Calculated properties

formula & space group & case & theory & remark & result & observed \\
\hline
B20 manganese monosilicide & P2$_{1}$3 & - & PBEsol & - & theoretical energy gap 0.0 eV & band gap = 0 eV (a metal, no gap) \\
Ni$_{2}$PAs & P-6m2 & - & rVV10 & doubtful: it includes the strain energy of another functional's geometry & ΔH$_{f}$ -0.2 eV atom⁻¹ & - \\
PdPb$_{2}$ & I4/mcm & (1 0 1) surface, film thickness 11.3 Å & PBE & - & surface energy per unit area 0.5 J/m² & - \\
AgNiAl & I4mm & (1 1 0) surface, film thickness 10.6 Å & SevenNet-0 (machine-learned potential) & - & surface energy per unit area 1.3 J/m² & - \\
hafnium silicon telluride & P4/nmm & V$_{\mathrm{Hf}}^{0}$ defect, 24-atom host supercell, chemical potentials taken from the elemental phases & LDA & doubtful: it includes the strain energy of another functional's geometry & defect formation energy 4.5 eV & - \\
PbSiGe2 & Cm & (010) surface, 8.4 Å film & r²SCAN & doubtful & D(E) averaged from about 0.2 eV below to about 0.2 eV above E$_{F}$ 0.149 states/eV per atom & - \\
TaNb$_{2}$ & Fmmm & - & PET-OMat-S (machine-learned potential) & - & lowest zone-center optical phonon frequency (negative if imaginary) 88.46 cm^-1 & - \\
BiSb$_{3}$Te$_{6}$ & Pm & - & PBE+D3(BJ) & - & average layer-to-layer distance 10.02 Å & - \\